When Pb(SCN)2 (C2/c) is calculated with r²SCAN+rVV10, the lowest zone-centre optical mode frequency is 31 cm^-1 and the wavenumber of the highest vibrational mode at the Brillouin zone center with TO–LO splitting is 2108 cm^-1.
We ran r²SCAN+rVV10, harmonic on Ba2PdTe (R-3m) and found that its lowest Γ-point optical phonon frequency (r2SCAN, negative if imaginary) is 62 cm^-1, its highest optical phonon frequency at the Gamma point calculated with r2SCAN without LO/TO splitting is 115 cm^-1, its softest cell-doubling zone-boundary phonon in r2SCAN (imaginary frequencies given as negative) is 35 cm^-1, its most negative vibrational frequency with the r2SCAN meta-GGA (0 if all frequencies are real) is 0 cm^-1, its r²SCAN maximum phonon frequency ω<sub>max</sub> is 139 cm^-1 and its ⟨ω<sub>ph</sub>⟩ (r2SCAN) is 74 cm^-1.
When double perovskite Sr<sub>2</sub>ZnTeO<sub>6</sub> (I4/m) is calculated with r2SCAN, the average volume per atom is 12.6 Å³ per atom.
We ran r²SCAN+rVV10 on Na<sub>2</sub>PtTe<sub>2</sub> (Immm) and found that its total (electronic + ionic) dielectric constant is 16.8.